Simulation summary

Co5B2 (Cmmm, No. 65) was studied in r2SCAN (remark: doubtful: it relaxed to a cell whose proportions differ from the given one's by over 8%), where its calculated electronic band gap equals 0.00 eV.

Within optB86b-vdW, CrCo2 (Cmcm) (+2% biaxial strain in the (001) plane, other dimensions held) is found to have a calculated electronic band gap of 0.00 eV.

Within r2SCAN, indium vanadate (Cmcm, No. 63) (+3% biaxial (001) strain at constant perpendicular cell length) is found to have a calculated electronic band gap of 3.39 eV.

Within HSE12s, NiAgCu2 (P2/m, No. 10) ((100) biaxial strain, ε = -1%) is found to have a calculated electronic band gap of 0.00 eV.

ordered Si0.5Sn0.5 (P6_3mc, No. 186) was studied in LDA (remark: doubtful: the gap is so narrow that the bands may be crossed or inverted), where its calculated electronic band gap equals 0.06 eV.

MgB2GeO6 (R-3, No. 148) (at 4 GPa) was studied in r2SCAN, where its calculated electronic band gap equals 5.44 eV.

Within HSE06, La4PdO7 (C2/m) (-1.5% uniaxial strain along [100]) is found to have a calculated electronic band gap of 2.18 eV.

Mg2C3 (Pnnm) was studied in HSE06, where its calculated electronic band gap equals 2.45 eV.

Mg2Cd3AuCu2 (C222, No. 21) was studied in r2SCAN, where its calculated electronic band gap equals 0.00 eV.

InSnO3 (P-31m, No. 162) was studied in vdW-DF3-opt1, where its calculated electronic band gap equals 0.88 eV.

Within LDA, Zr4SnC2Se (P-6m2) (-1.5% biaxial strain in the (0001) plane) is found to have a calculated electronic band gap of 0.00 eV.

Within PBEsol, Sc5Pt4Li (P4/mmm, No. 123) (-2.4% biaxial (001) strain at constant perpendicular cell length) is found to have a calculated electronic band gap of 0.00 eV.

Within rVV10, Zn2OCl2 (Fddd, No. 70) is found to have a calculated electronic band gap of 2.25 eV.

Zr2C3 (Cmcm, No. 63) (keeping the Zr2B3 lattice) was studied in r2SCAN+rVV10, where its calculated electronic band gap equals 0.00 eV.

Within LDA, C10H6I2N2O4 (P-1, No. 2) is found to have a calculated electronic band gap of 1.16 eV.

Cd2PtSSe2 (P-3m1, No. 164) was studied in HSE12s, where its calculated electronic band gap equals 0.00 eV.